| Crystal | Space group | Case | Method | Remark | Result | expt. |
|---|---|---|---|---|---|---|
| α-quartz silica | P3221, trigonal | Mg incorporated on the Si sublattice complexed with Ge incorporated on the Si sublattice (Mg_{Si}–Ge_{Si}) | r²SCAN | the host may rearrange around Mg_Si(0) | Eb (Ge_{Si}^{0} + Mg_{Si}^{0} -> (Ge_{Si}–Mg_{Si})^{0}, > 0 is attractive) -0.02 eV | - |
| Yb2(C2O4)(HPO3)2·4H2O | P-1, triclinic | (01-1) surface, top layer H, then OH, from the bulk band edges | r²SCAN | - | conduction band minimum below the vacuum level 6.75 eV | - |
| c-Zr3N4 | I-43d | Sc on Zr's site, in equilibrium with the phases into which the crystal would decompose | r2SCAN with HSE06 band edges | - | energy of defect formation with the Fermi level at the gap centre 0.83 eV | - |
| ZrSe3 | P21/m | Sb on Se's site, site 2e at 0.61 0.25 0.83 | HSE06 | - | ε(+3/+2) − Ev 0.06 eV; Ec − ε(+3/+2) 0.98 eV; ε(+2/+1) − Ev 0.14 eV; Ec − ε(+2/+1) 0.90 eV; ε(+1/0) − Ev 0.38 eV; Ec − ε(+1/0) 0.66 eV | - |
| Pb2ZrTiO6 | R3m | Zr vacancy, in the growth that favours it most | r2SCAN with HSE06 band edges | - | defect formation energy ΔHD,q (q = +2, EF = EV) 2.95 eV; defect formation energy ΔHD,q (q = +1, EF = EV) 3.11 eV; defect formation energy ΔHD,q (q = 0, EF = EV) 3.91 eV; defect formation energy ΔHD,q (q = -1, EF = EV) 5.04 eV; defect formation energy ΔHD,q (q = -2, EF = EV) 6.06 eV; defect formation energy ΔHD,q (q = -4, EF = EV) 7.28 eV | - |
| zinc-blende aluminum arsenide | F-43m, cubic | Al vacancy complexed with Si incorporated on the Al sublattice (V_{Al}–Si_{Al}) | HSE06 | Si_Al–v_Al can rearrange into a lower defect | ε(+1/0) − Ev 0.31 eV; Ec − ε(+1/0) 1.78 eV; ε(0/-1) − Ev 0.78 eV; Ec − ε(0/-1) 1.31 eV; ε(-1/-2) − Ev 1.10 eV; Ec − ε(-1/-2) 0.99 eV | - |
| Cd0.75Mg0.25GeAs2 | I-42d, tetragonal | random solid solution | r2SCAN+rVV10 | - | ΔEf -0.19 eV atom⁻¹ | - |
| M'-type yttrium tantalate | - | Y vacancy (V_{Y}), in the growth limit that most favours this defect | r2SCAN with HSE06 band edges | - | energy of defect formation with the Fermi level at the gap centre 2.05 eV | - |
| Y2MgHfO6 | P21/c, monoclinic | (010) surface, top layer a half layer of O, then a half layer of O and YO, from the bulk band edges | HSE06 | - | ionization potential (IP) 8.10 eV | - |
| Zn4SeS3 | R3m, rhombohedral | Li incorporated on the Zn sublattice (Li_{Zn}), 3a (0, 0, 0.75) | r2SCAN with HSE06 band edges | - | ε(0/-1) − Ev 0.13 eV; Ec − ε(0/-1) 2.59 eV | - |
| Ti4NiPd | P4/mmm, tetragonal | (001) surface, top layer a half layer of Pd, then Ti | r²SCAN | - | workfunction 4.21 eV | - |
| SrMgB2O5 | P21/c, monoclinic | Si incorporated on the B sublattice (Si_{B}), crystallographic site 4e at (0.36, 0.63, 0.12), synthesis conditions most favoring the defect | r2SCAN with HSE06 band edges | - | energy of defect formation with the Fermi level at the gap centre 0.87 eV | - |
| celestite (strontium sulfate) | - | - | r²SCAN | - | ΔEf -2.42 eV atom⁻¹ | formation enthalpy = -345.3 kcal/mol (celestite, 298 K) |
| Ca5MgTe6 | C2/m, monoclinic | Mg vacancy (V_{Mg}), in the growth limit that most favours this defect | r2SCAN+rVV10 with HSE06 band edges | - | energy of defect formation with the Fermi level at the gap centre 0.27 eV | - |
| InP0.244As0.756 | F-43m | random alloy | r2SCAN+rVV10 | - | volume 27.4 Å³ per atom | - |
| alpha-beryllium oxide | - | Li incorporated on the Be sublattice (Li_{Be}), in the growth limit that most favours this defect | r2SCAN with HSE06 band edges | further charges may be stable | defect formation energy ΔHD,q (q = 0, EF = EV) 1.70 eV; defect formation energy ΔHD,q (q = -1, EF = EV) 3.56 eV | - |